Q: What does DFT (r2SCAN) give for Sn₃K₂O₇ (Pnma)?
A: The magnetic moment per atom is 0.0 μ_B/atom.

Q: What does DFT (r2SCAN) give for Ir3Ga (P63/mmc)?
A: The magnetic moment per atom is 0.0 μ_B/atom.

Task: estimate the DFT (r2SCAN) result for Hf₂LiS₃ (Fddd).
Answer: magnetic moment per atom 0.0 μ_B/atom

Task: estimate the r2SCAN+U result for Rb2Ba4Mn5TeO18 (P-3m1).
Answer: magnetic moment per atom 0.0 μ_B/atom

Q: What does r2SCAN+rVV10 give for GaZn₄SbSe₈ (P4̄)?
A: The magnetic moment per atom is 0.0 μ_B/atom.

Task: estimate the DFT (r2SCAN) result for LiAlTa2Nb2O12 (Cmm2).
Answer: magnetic moment per atom 0.0 μ_B/atom

Q: What does HSEsol give for Ca2La2NiO6(O2) (P21/c)?
A: The magnetic moment per atom is 0.0 μ_B/atom.

Q: What does DFT (r2SCAN) give for Pt₂IrNi₉ (C2/m)?
A: The magnetic moment per atom is 0.7 μ_B/atom.